First-principles data

Task: estimate the LAK + Boltzmann transport with a constant mean free path result for BaNi12B6 (R-3m) (r²SCAN geometry) (remark: not checked against measurements).
Answer: orbital MR (B ⊥ I, Bλ = 100 T nm, three-axis average) 2.5 %, orbital MR (B ⊥ I, Bλ = 1000 T nm, three-axis average) 49 %, orbital Δρ/ρ (B ∥ I, three-axis average, Bℓ = 100 T nm) 1.2 % and orbital Δρ/ρ (B ∥ I, three-axis average, Bℓ = 1000 T nm) 20 %

Task: estimate the r²SCAN + SOC + Boltzmann transport with a constant mean free path result for ZrVP (Pnma) (r2SCAN structure, axes b < a < c) (remark: not checked against measurements).
Answer: orbital MR (B ⊥ I, Bλ = 100 T nm, three-axis average) 4.1 %, orbital MR (B ⊥ I, Bλ = 1000 T nm, three-axis average) 110 %, orbital Δρ/ρ (B ∥ I, three-axis average, Bℓ = 100 T nm) 1.3 % and orbital Δρ/ρ (B ∥ I, three-axis average, Bℓ = 1000 T nm) 24 %